crystal, case, method, remark, bare-substrate work function [eV]
pristine Cu(100), "ordered monolayer of the thiol C8H18S (R-SH → RS* + ½ H2, R = octyl), coverage 4.51 molecules nm⁻², 2 per surface cell", optB88-vdW on rev-vdW-DF2 geometries, not checked against measurements; noisy by about 0.05 eV, 4.83